{"formula": "ZrTiMo2N4", "sg": "Pmmm", "xc": "DFT (PBEsol)", "lowest q = 0 optical phonon frequency ν_opt (minus sign if imaginary) [cm^-1]": -196.1}
{"formula": "WRu3Si4", "sg": "R3", "case": "+2.25% shear strain between [11-20] and [1-100]", "xc": "PET-MAD-S 1.6 (machine-learned potential)", "lowest q = 0 optical phonon frequency ν_opt (minus sign if imaginary) [cm^-1]": 109.7}
{"formula": "Mo2RhCo", "sg": "Pmmm", "case": "+2.4% uniaxial strain along [001]", "xc": "DFT (PBEsol)", "lowest q = 0 optical phonon frequency ν_opt (minus sign if imaginary) [cm^-1]": 133.5}
{"formula": "hexagonal CdTe", "case": "+1.5% shear strain between [11-20] and [1-100]", "xc": "HSE06 hybrid DFT", "lowest q = 0 optical phonon frequency ν_opt (minus sign if imaginary) [cm^-1]": 30.18}
{"formula": "ordered Ba0.5Sr0.5CaOSe", "sg": "P3m1", "xc": "HSE06 hybrid DFT", "lowest q = 0 optical phonon frequency ν_opt (minus sign if imaginary) [cm^-1]": 52.25}
{"formula": "InGa3N3As", "sg": "Cm", "case": "+3% biaxial strain in the (010) plane, other dimensions held", "xc": "r2SCAN meta-GGA", "lowest q = 0 optical phonon frequency ν_opt (minus sign if imaginary) [cm^-1]": 79.63}
{"formula": "ordered Ga0.5In0.5Bi", "sg": "R3m", "xc": "SevenNet-l3i5 (machine-learned potential)", "lowest q = 0 optical phonon frequency ν_opt (minus sign if imaginary) [cm^-1]": 25.27}
{"formula": "BaCu4As2", "sg": "Cmmm", "xc": "HSE06 hybrid DFT", "lowest q = 0 optical phonon frequency ν_opt (minus sign if imaginary) [cm^-1]": -32.33}
{"formula": "Pb4CaTe5", "sg": "I4/mmm", "xc": "r2SCAN meta-GGA", "lowest q = 0 optical phonon frequency ν_opt (minus sign if imaginary) [cm^-1]": 21.10}
{"formula": "In7N2P4As", "sg": "R3m", "case": "-2.25% uniaxial strain along [11-20]", "xc": "DFT (PBEsol)", "lowest q = 0 optical phonon frequency ν_opt (minus sign if imaginary) [cm^-1]": 26.62}
{"formula": "ordered Na0.5Cs0.5LaTe2", "sg": "P2/m", "xc": "HSE06 hybrid DFT", "lowest q = 0 optical phonon frequency ν_opt (minus sign if imaginary) [cm^-1]": -26.61}
{"formula": "In2Te", "sg": "R-3m", "xc": "DFT (PBEsol)", "lowest q = 0 optical phonon frequency ν_opt (minus sign if imaginary) [cm^-1]": 46.80}
{"formula": "B2NP", "sg": "Pmn21", "case": "-2.25% uniaxial strain along [010]", "xc": "r2SCAN meta-GGA", "lowest q = 0 optical phonon frequency ν_opt (minus sign if imaginary) [cm^-1]": 238.8, "average κL at 300 K [W/(m·K)]": 53.73, "direction-averaged lattice contribution to the thermal conductivity at 300 K with every element isotopically pure [W/(m·K)]": 56.34}
{"formula": "Ga3AlP2Sb2", "sg": "P3m1", "case": "-2% uniaxial strain along [11-20]", "xc": "DFT (PBEsol)", "lowest q = 0 optical phonon frequency ν_opt (minus sign if imaginary) [cm^-1]": 38.35}
{"formula": "Mg2GeO4", "sg": "Imma", "case": "at 4 GPa", "xc": "DFT (PBEsol)", "lowest q = 0 optical phonon frequency ν_opt (minus sign if imaginary) [cm^-1]": 153.3, "direction-averaged optical dielectric constant": 3.422, "long-wavelength index of refraction (isotropic average)": 1.850, "measured": "Mg2GeO4 (spinel, Fd-3m) at ambient pressure: refractive index = 1.768 (at 589 nm)"}
{"formula": "Ti3IrRhIn3", "sg": "P-6", "xc": "PET-MAD-S 1.6 (machine-learned potential)", "lowest q = 0 optical phonon frequency ν_opt (minus sign if imaginary) [cm^-1]": 77.82}
{"formula": "atokite (Pd3Sn)", "case": "+2.4% biaxial strain in the (001) plane", "xc": "AM05", "lowest q = 0 optical phonon frequency ν_opt (minus sign if imaginary) [cm^-1]": 95.24}
{"formula": "PtPdCd", "sg": "C2/m", "xc": "PET-OMat-S (machine-learned potential)", "lowest q = 0 optical phonon frequency ν_opt (minus sign if imaginary) [cm^-1]": 79.97}
{"formula": "cubic BAs", "case": "-1.5% uniaxial strain along [001]", "xc": "r2SCAN meta-GGA", "lowest q = 0 optical phonon frequency ν_opt (minus sign if imaginary) [cm^-1]": 702.7}
{"formula": "BaGeF", "sg": "R-3m", "xc": "DFT (PBEsol)", "lowest q = 0 optical phonon frequency ν_opt (minus sign if imaginary) [cm^-1]": 69.96}
{"formula": "Li2CdGeSe2Te2", "sg": "Fmm2", "case": "+1% biaxial strain in the (010) plane", "xc": "HSE06 hybrid DFT", "lowest q = 0 optical phonon frequency ν_opt (minus sign if imaginary) [cm^-1]": 45.23}
{"formula": "HfScInAl", "sg": "I4/mmm", "xc": "DFT (PBEsol)", "lowest q = 0 optical phonon frequency ν_opt (minus sign if imaginary) [cm^-1]": 96.14}
{"formula": "Na2PbI4", "sg": "Cmmm", "case": "-2.4% biaxial strain in the (001) plane", "xc": "DFT (PBEsol)", "lowest q = 0 optical phonon frequency ν_opt (minus sign if imaginary) [cm^-1]": 29.00, "direction-averaged optical dielectric constant": 4.604, "long-wavelength index of refraction (isotropic average)": 2.146}
{"formula": "SnFe3Ge2", "sg": "P6/mmm", "xc": "SevenNet-l3i5 (machine-learned potential)", "lowest q = 0 optical phonon frequency ν_opt (minus sign if imaginary) [cm^-1]": 47.14}